Within PBEsol, from the optical spectrum, Ru3UC [Pm-3m] (wavelength: 633, thickness: 10) is found to have a plasma frequency ω_p of the free electrons of 3.78 eV.
Within r2SCAN+rVV10, Ta4CdMg7O18 [P3] is found to have a ΔE_f of -3.02 eV per atom.
Within HSE06 hybrid DFT, Er2OS2 [P21/c] (remark: 4f levels left out) is found to have a calculated electronic band gap of 3.63 eV.
Within r2SCAN meta-GGA, IrRe3 [P6_3/mmc] is found to have a net magnetic moment μ of 0.00 μ_B/atom.